RPBE on rescaled r2SCAN geometries run on NbB₂ (space group P6/mmm, #191), interstitial chlorine, most stable configuration, Cl chemical potential from HCl (reactant) and H₂ (product) (remark: not checked against measurements; the real crystal is probably full of vacancies, unlike this ideal one; the small cell strains the interstitial, raising its energy) finished: solution energy (without zero-point energy) = 12.17 eV, solution energy (with zero-point energy from r2SCAN) = 12.21 eV
PBEsol on r2SCAN geometries run on NiSi2 (space group Fm-3m), W on Si's site, rich limits set by the pure elements or spontaneous vacancies, ignoring other compounds (remark: not checked against measurements) finished: solution energy (Ni-rich, W from bulk W) = 1.14 eV, solution energy (Si-rich, W from bulk W) = 1.82 eV
r2SCAN run on Ni atom dissolved interstitially in amorphous Zr₂Al₂O₇, in the 0 charge state, mean over the most stable site of each cell (remark: not checked against measurements; a learned potential made the glass; charge or spin leaves the guest in some cells) finished: solution energy (against bulk Ni) = 2.18 eV, solution energy (against a free Ni atom) = -2.41 eV
PBEsol on r2SCAN geometries run on NbN (space group P-6m2, #187), substitutional cadmium impurity at the nitrogen site, rich limits from the elemental reference phases or the onset of spontaneous vacancy formation, neglecting secondary compound phases (remark: not checked against measurements; a structure wasn't relaxed in its final electronic state) finished: solution energy (Nb-rich, Cd from bulk Cd) = 9.82 eV, solution energy (N-rich, Cd from bulk Cd) = 12.49 eV
PBEsol on r2SCAN geometries run on MoN (space group Pnma, #62), substitutional palladium impurity at the molybdenum site, rich limits from the elemental reference phases or the onset of spontaneous vacancy formation, neglecting secondary compound phases (remark: not checked against measurements; the perfect host can distort, which makes this less sure) finished: solution energy (Mo-rich, Pd from bulk Pd) = 2.94 eV, solution energy (N-rich, Pd from bulk Pd) = 1.87 eV
r2SCAN run on Ta2N (space group P-31m), Sb on Ta's site (remark: not checked against measurements) finished: solution energy (against bulk Sb and bulk Ta) = 4.59 eV
DD-PBE0 on r2SCAN geometries run on Ti atom dissolved interstitially in amorphous AlN, charge q = +2, EF − E_VBM = Eg/2, mean of the per-cell minimum-energy sites (remark: not checked against measurements; a learned potential made the glass) finished: solution energy (against a free Ti atom) = -4.40 eV
r2SCAN run on Ta₂C (space group P-3m1, #164), interstitial germanium (remark: not checked against measurements; it pushes an atom of C off its site) finished: solution energy (against bulk Ge) = 5.01 eV
r2SCAN run on an extra Ag atom in hydrogenated amorphous silicon nitride (SiN:H) with 20% H, charge +1, Fermi level at mid-gap, mean over cells' lowest sites (remark: not checked against measurements; the glass is a bond-switching model; the glass settled further in some cells; the guest binds to a flaw of the glass in some cells) finished: solution energy (against bulk Ag) = 1.67 eV, solution energy (against a free Ag atom) = -1.21 eV
r2SCAN run on TiSi₂ (space group Cmcm, #63), P bound to the Si vacancy, most stable of the nonequivalent Si vacancy sites, P with 2 Si and 6 Ti neighbors, including vacancy formation, P uptake from PH₃ with H₂ evolution, Si chemical potential set by pure Si (remark: not checked against measurements) finished: solution energy (without zero-point energy) = -0.06 eV, solution energy (with zero-point energy) = -0.24 eV
optB86b-vdW on r2SCAN geometries run on ZrN (space group Fm-3m, #225), substitutional magnesium impurity at the zirconium site (remark: not checked against measurements) finished: solution energy (against bulk Mg and bulk Zr) = 1.40 eV
PBEsol on r2SCAN geometries run on Hf atom dissolved interstitially in amorphous Ta₅₀N₃₂O₁₈, relaxation started from the biggest holes in the network, averaged over sites (remark: not checked against measurements; a learned potential made the glass) finished: solution energy (against bulk Hf) = -1.47 eV
PBEsol on r2SCAN geometries run on Ru₂Al₃ (space group I4/mmm, #139), substitutional scandium impurity at the ruthenium site, rich limits from the elemental reference phases or the onset of spontaneous vacancy formation, neglecting secondary compound phases (remark: not checked against measurements) finished: solution energy (Ru-rich, Sc from bulk Sc) = 1.19 eV, solution energy (Al-rich, Sc from bulk Sc) = -0.49 eV
r2SCAN+rVV10 on rescaled r2SCAN geometries run on RuO2 (space group P42/mnm), Cl trapped at a vacancy of O, Cl next to 3 Ru and 5 O, including the vacancy's formation, Cl taken from Cl2 gas, removed O referred to the pure element (remark: not checked against measurements; run without spin, though r2SCAN would give the crystal moments) finished: solution energy (without zero-point energy) = 2.70 eV, solution energy (with zero-point energy from r2SCAN) = 2.75 eV
RPBE on r2SCAN geometries run on TiSi (space group Pnma, #62), substitutional hafnium impurity at the silicon site, rich limits from the elemental reference phases or the onset of spontaneous vacancy formation, neglecting secondary compound phases (remark: not checked against measurements) finished: solution energy (Ti-rich, Hf from bulk Hf) = 2.17 eV, solution energy (Si-rich, Hf from bulk Hf) = 3.65 eV
HSE06 on r2SCAN geometries run on Mo atom dissolved interstitially in amorphous CaMgSi₂O₆, charge q = +4, EF − E_VBM = Eg/2, mean of the per-cell minimum-energy sites (remark: not checked against measurements; a learned potential made the glass) finished: solution energy (against a free Mo atom) = -3.59 eV
optB86b-vdW on r2SCAN geometries run on IrAl (space group Pm-3m, #221), substitutional cadmium impurity at the iridium site (remark: not checked against measurements) finished: solution energy (against bulk Cd and bulk Ir) = 3.10 eV
RPBE on r2SCAN geometries run on MoP (space group P-6m2, #187), substitutional nickel impurity at the phosphorus site (remark: not checked against measurements) finished: solution energy (against bulk Ni and bulk P) = 2.34 eV
r2SCAN+rVV10 on rescaled r2SCAN geometries run on Ti₂AlN (space group P6₃/mmc, #194), C bound to the Al vacancy, C adjacent to 3 Ti and 2 Al, including the cost of creating the vacancy, CH₄ as C source with H₂ as by-product, elemental reservoir for the removed Al (remark: not checked against measurements; a site further from the vacancy may bind it more) finished: solution energy (without zero-point energy) = 5.06 eV, solution energy (with zero-point energy from r2SCAN) = 4.47 eV
DD-PBE0 on r2SCAN geometries run on added Ti atom in a-SiCN:H (H content 21 at.%), charge q = +2, EF − E_VBM = Eg/2, mean of the per-cell minimum-energy sites (remark: not checked against measurements; the glass is a bond-switching model; the guest binds to a flaw of the glass in some cells) finished: solution energy (against a free Ti atom) = -5.34 eV
HSE06 on r2SCAN geometries run on extra nickel atom in sp² amorphous BN, in the 0 charge state, mean over the most stable site of each cell (remark: not checked against measurements; the glass is a bond-switching model; the glass settled further in some cells) finished: solution energy (against a free Ni atom) = -2.55 eV
PBEsol on r2SCAN geometries run on Ni₃Si (space group Pm-3m, #221), interstitial magnesium (remark: not checked against measurements; it pushes an atom of Ni off its site) finished: solution energy (against bulk Mg) = 4.15 eV
PBEsol on r2SCAN geometries run on Ni2Al3 (space group P-3m1), W on Al's site, the lowest of the inequivalent sites (remark: not checked against measurements) finished: solution energy (against bulk W and bulk Al) = 2.51 eV
optB86b-vdW on r2SCAN geometries run on OsAl (space group Pm-3m, #221), substitutional nickel impurity at the aluminum site (remark: not checked against measurements) finished: solution energy (against bulk Ni and bulk Al) = 1.39 eV